DFT results

| Formula | Symmetry | Case | Method | Remark | Result |
|---|---|---|---|---|---|
| CaNi₂Si₂ | No. 139 | at 6 GPa | BLYP | - | N(E) within ~0.2 eV of EF 0.557 states/eV per atom |
| TlGeN₂ | No. 194 | at 3 GPa | DFT-PBEsol | - | N(E) within ~0.2 eV of EF 0.335 states/eV per atom |
| CaNdV₂O₅ | No. 123 | on the lattice of BaNdV2O5 | r²SCAN+rVV10 | doubtful | N(E) within ~0.2 eV of EF 0.681 states/eV per atom |
| SnGe7 | Amm2 | +1% uniaxial strain along [100] | GFN1-xTB (tight binding) | - | N(E) within ~0.2 eV of EF 0.033 states/eV per atom; E_strained − E_unstrained 0.633 meV/atom; σ_uniaxial (tensile > 0) 0.740 GPa |
| AgAlTe₂ | No. 38 | at 1 GPa | DFT (LDA) | - | N(E) within ~0.2 eV of EF 0.234 states/eV per atom; mean Fermi velocity ⟨vF⟩ 9.343 10⁵ m/s |
| NaCuInS₃ | No. 44 | - | TPSS | - | N(E) within ~0.2 eV of EF 0.400 states/eV per atom |
| Ni₃PdSi₄ | No. 6 | - | DFT-PBE | - | N(E) within ~0.2 eV of EF 0.286 states/eV per atom |
| AuScAsCl | No. 156 | - | DFT (LDA) | doubtful: it relaxed to a cell whose proportions differ from the given one's by over 8% | N(E) within ~0.2 eV of EF 0.563 states/eV per atom; mean Fermi velocity ⟨vF⟩ 2.314 10⁵ m/s |
| Ga₂AlNSb₂ | No. 119 | on the lattice of Ga2AlNAs2 | DFT-r2SCAN | - | N(E) within ~0.2 eV of EF 0.222 states/eV per atom |
| Co3PdTe4 | P2/m | -2.4% biaxial strain in the (100) plane | DFT (LDA) | doubtful | N(E) within ~0.2 eV of EF 0.964 states/eV per atom |
| VHfS₂Se₂ | - | free-standing 2D crystal | DFT-PBE | - | N(E) within ~0.2 eV of EF 0.478 states/eV per atom; spin polarisation in the vicinity of the Fermi level 84.08 %; maximum local spin moment 1.135 μ_B |
| ZrNbSi2 | P21/m | - | BLYP | - | N(E) within ~0.2 eV of EF 0.481 states/eV per atom |
| rock salt HfN | No. 225 | - | DFT-r2SCAN | - | N(E) within ~0.2 eV of EF 0.300 states/eV per atom; mean Fermi velocity ⟨vF⟩ 11.06 10⁵ m/s |
| NiAs-type MoN | - | +2% uniaxial strain along [1-100] | DFT-PBE | doubtful: the k-mesh, or the interpolation on it, may be too coarse | N(E) within ~0.2 eV of EF 0.483 states/eV per atom; mean Fermi velocity ⟨vF⟩ 6.697 10⁵ m/s |
| CoCuAl₄ | No. 123 | - | DFT-PBEsol | - | N(E) within ~0.2 eV of EF 0.509 states/eV per atom |
| Ge₂Ga₂Te₅ | No. 164 | -2.4% biaxial strain in the (0001) plane | rVV10 | doubtful: the k-mesh, or the interpolation on it, may be too coarse | N(E) within ~0.2 eV of EF 0.512 states/eV per atom |